[WC] V4Ta2ZrHfGe4 (space group I4mm, tetragonal) (remark: doubtful: it includes the strain energy of another functional's geometry): enthalpy of mixing ΔH_mix from the P4mm end members HfTaV2Ge2 and ZrTaV2Ge2 = 0.057 meV/atom